[DFT-HSE06] LiLaMgAlN3 (C2/m): ΔE_f = -1.05 eV per atom